Within r²SCAN+rVV10, CsZnIn2Br5 (cesium zinc indium bromide) (I4/mcm, no. 140) is found to have a Cs 5p orbital occupancy per atom of 6.0, a cesium 5p band centre (filled states only, valence band top at zero) of -7.42 eV, a Zn 3d orbital occupancy per atom of 10, a zinc 3d band centre (filled states only, valence band top at zero) of -6.66 eV, an In 5s orbital occupancy per atom of 1.9 and an indium 5s band centre (filled states only, valence band top at zero) of -2.40 eV. LaZn2P2 (P-3m1) was studied in DFT (r2SCAN), where its P 3p orbital occupancy per atom equals 4.3 and its centroid of the occupied P 3p PDOS (EF = 0) equals -3.96 eV. TbPt2Sn intermetallic (P63/mmc, no. 194) was studied in DFT (r2SCAN), where its Sn 5p orbital occupancy per atom equals 2.8 and its centroid of the occupied Sn 5p PDOS (EF = 0) equals -3.64 eV. VCrFeSi (F-43m) was studied in DFT (r2SCAN), where its V 3d orbital occupancy per atom equals 3.9, its centroid of the occupied V 3d PDOS (EF = 0) equals -2.64 eV, its Cr 3d orbital occupancy per atom equals 5.4, its centroid of the occupied Cr 3d PDOS (EF = 0) equals -2.08 eV, its Fe 3d orbital occupancy per atom equals 7.0 and its centroid of the occupied Fe 3d PDOS (EF = 0) equals -2.40 eV. Within DFT (r2SCAN), ZrTiCo (Imma) is found to have a Zr 4d orbital occupancy per atom of 3.2, a centroid of the occupied Zr 4d PDOS (EF = 0) of -1.82 eV, a Ti 3d orbital occupancy per atom of 2.9, a centroid of the occupied Ti 3d PDOS (EF = 0) of -1.66 eV, a Co 3d orbital occupancy per atom of 7.9 and a centroid of the occupied Co 3d PDOS (EF = 0) of -1.99 eV. Sc5CoNi4 (P4/mmm) was studied in DFT (r2SCAN), where its Sc 3d orbital occupancy per atom equals 2.0, its centroid of the occupied Sc 3d PDOS (EF = 0) equals -2.14 eV, its Co 3d orbital occupancy per atom equals 7.9, its centroid of the occupied Co 3d PDOS (EF = 0) equals -1.94 eV, its Ni 3d orbital occupancy per atom equals 8.9 and its centroid of the occupied Ni 3d PDOS (EF = 0) equals -2.12 eV. Within r²SCAN+rVV10, Cs3Rb2Br5 (C2/m) is found to have a Cs 5p orbital occupancy per atom of 6.0, a cesium 5p band centre (filled states only, valence band top at zero) of -6.25 eV, a Rb 4p orbital occupancy per atom of 6.0, a rubidium 4p band centre (filled states only, valence band top at zero) of -8.74 eV, a Br 4p orbital occupancy per atom of 5.8 and a bromine 4p band centre (filled states only, valence band top at zero) of -0.31 eV. Cs2Sc2ZrTe6 (cesium scandium zirconium telluride) (C2/m, no. 12) was studied in r²SCAN+rVV10, where its Cs 5p orbital occupancy per atom equals 6.0, its cesium 5p band centre (filled states only, valence band top at zero) equals -9.32 eV, its Sc 3d orbital occupancy per atom equals 1.7, its Zr 4d orbital occupancy per atom equals 2.7, its Te 5s orbital occupancy per atom equals 1.8 and its tellurium 5s band centre (filled states only, valence band top at zero) equals -10.82 eV.